Computed values

* AlHCl<sub>2</sub> + H<sub>2</sub> → AlH<sub>2</sub>Cl + HCl protolysis transition state in the gas phase, on the S = 0 spin surface: ωB97X-D3(BJ) Al-Cl distance (breaking bond) 2.43 Å, Al-Cl Mayer bond order (breaking bond) 0.53, H-H distance (breaking bond) 1.31 Å, H-H Mayer bond order (breaking bond) 0.20, Al-H distance (forming bond) 1.65 Å, Al-H Mayer bond order (forming bond) 0.70
* association complex formed by TaHCl<sub>4</sub> and AlH<sub>3</sub> in the gas phase before they exchange ligands to yield TaH<sub>2</sub>Cl<sub>3</sub> and AlH<sub>2</sub>Cl, total electron spin 0: ωB97X-D3(BJ) Al-Cl distance (bond that the reaction forms) 3.33 Å, Al-Cl Mayer bond order (bond that the reaction forms) 0.00